DFT results

SrB2C2 in P4/mbm by DFT (r2SCAN) -> ρ_calc 3.72 g cm⁻³, cohesive energy E_c 6.25 eV per atom, density of states at the Fermi level 0.077 per eV per atom
Ag3Mg2AsO6 in P63/mcm by DFT (r2SCAN) -> ρ_calc 6.24 g cm⁻³, formation energy with respect to competing phases -28 meV per atom, cohesive energy E_c 4.21 eV per atom
InP4O11 in P-1 by r2SCAN+rVV10 -> ρ_calc 3.33 g cm⁻³, formation energy with respect to competing phases 94 meV per atom, cohesive energy E_c 5.14 eV per atom
Hg2Nb2O7 in Fd-3m by DFT (r2SCAN) -> ρ_calc 8.06 g cm⁻³, formation energy with respect to competing phases -11 meV per atom, cohesive energy E_c 5.04 eV per atom
BaBeSiO2F4 in P21 by DFT (r2SCAN) -> ρ_calc 3.60 g cm⁻³, formation energy with respect to competing phases 41 meV per atom, cohesive energy E_c 5.78 eV per atom
GaNbO2 in P-6m2 by DFT (r2SCAN) -> ρ_calc 6.63 g cm⁻³, formation energy with respect to competing phases 74 meV per atom, cohesive energy E_c 5.76 eV per atom, density of states at the Fermi level 0.12 per eV per atom
ZnGeN2 in I-42d by DFT (r2SCAN) -> ρ_calc 6.09 g cm⁻³, formation energy with respect to competing phases 6 meV per atom, cohesive energy E_c 4.06 eV per atom
Sr2InSb2F in P42/mcm by r2SCAN+rVV10 -> ρ_calc 5.17 g cm⁻³, formation energy with respect to competing phases 120 meV per atom, cohesive energy E_c 3.79 eV per atom